crystal	space group	system	theory	remark	result
CdHgZn5Se7	No. 160	-	r²SCAN	without LO-TO splitting	highest zone-center phonon frequency 240 cm-1
K2OsO2Br4	No. 139	-	PBEsol	-	highest zone-centre vibration of the computed cell 921.7 cm⁻¹
MgAl2Se4	No. 121	-	PET-OMat-S+D3(BJ) (machine-learned potential)	without LO-TO splitting	highest zone-center phonon frequency 415 cm-1
FrTlInCl3	No. 65	-	optB88-vdW	-	mean electron effective mass 0.56 m_e
ScCu4Cd	No. 216	-1.2% (110) biaxial strain	r²SCAN+SOC	-	density of states within about 0.2 eV of the Fermi level 0.471 states/eV per atom; energy relative to the unstrained cell 3.107 meV/atom; mean in-plane stress, positive in tension -2.995 GPa
CsTaOCl4	No. 5	-	r²SCAN	-	static dielectric constant 6.6
ordered Ru5Si0.5Ge0.5	No. 12	-	r²SCAN	-	calculated band gap 0.00 eV
ScGaAl2N4	No. 10	-	r²SCAN	without LO-TO splitting	highest zone-center phonon frequency 742 cm-1
HfVP	No. 189	-	HSE06	-	calculated band gap 0.00 eV
Hf4RhIn	P4/mmm	-1.2% biaxial strain in the (001) plane	r²SCAN	-	lowest optical phonon at the zone centre (negative if imaginary) 55.62 cm⁻¹
Na2LaBiS4	No. 10	-	SOGGA	doubtful: it includes the strain energy of another functional's geometry	formation energy -1.27 eV/atom
Ag2GaBS4	I-4	-	r²SCAN	-	density 4.700 g/cm³; mean distance to the nearest neighbour 2.138 Å; lattice constant a 5.605 Å; lattice constant c 9.551 Å; mean distance from the B site to its 4 nearest neighbours 1.939 Å